Ti3AlC (space group R-3m), Bi substituting for Ti, 1 in 21 by DFT (r2SCAN) -> DOS near EF (about ±0.4 eV) 0.729 states/eV per atom
UBi₂O₆ (space group P-3m1), (11-20) surface plane, 3.9 Å thin film by HSEsol -> theoretical minimum direct energy gap 3.843 eV
La₆Sn₃O₂ (space group I4/mmm) by hybrid DFT (HSE06) -> DOS near EF (about ±0.4 eV) 0.417 states/eV per atom
wurtz-kesterite Li₂ZnSnS₄, substitutional Cd on the Li site (site 1 of 2), 1-in-8 replacement by DFT (r2SCAN) -> a 6.435 Å, b 6.795 Å, c-axis length 10.28 Å, average distance from the dopant site to its 4 nearest neighbors 2.543 Å, per-atom volume change ΔV/V0 2.107 %
Ti₂WMoTe₈ (space group P-6m2), neutral Te vacancy (site 1 of 4), 48-atom supercell by r2SCAN+rVV10 -> average displacement of first-nearest-neighbor atoms away from the defect site 0.356 Å, maximum change in position of a host atom 1.010 Å
FeCo3 (space group P-3m1) by MEAM (force field) -> Hill-averaged shear modulus GH 75.80 GPa, Young's modulus (Voigt–Reuss–Hill average) 201.4 GPa, C11 302.7 GPa, C12 148.7 GPa, C13 128.7 GPa, C33 341.7 GPa
Fe₅Co₂Pt₂Ni (space group P4mm) by MACE-MPA-0 (machine-learned potential) -> K0 194 GPa
MgCdZnSe₃ (space group Cm), neutral Se vacancy (next to 1 Cd, 1 Mg and 2 Zn), 36-atom supercell by GW (G₀W₀@PBE) -> theoretical largest gap near EF 2.466 eV, theoretical HOMO-LUMO gap 2.466 eV
CaYCu₂Ge₂ (space group P-3m1), (11-20) surface plane, 6.3 Å thin film by r2SCAN+SOC -> DOS near EF (about ±0.2 eV) 0.654 states/eV per atom
FeCoNi₃ (space group I4mm), (110) surface plane, 3.5 Å thin film by DFT-PBEsol -> surface energy per unit area 2.70 J/m2
Mg₄Rh₂Ag₃ (space group P-3m1), (10-10) surface plane, 7.7 Å thin film by PET-MAD-S 1.6 (machine-learned potential) -> surface energy per unit area 1.51 J/m2
Mg₃ZrAu₂ (space group Pmc2₁) by PET-OMAD-S (machine-learned potential) (remark: doubtful: it relaxed to a cell whose proportions differ from the given one's by over 8%) -> V/N 19.2 Å³/atom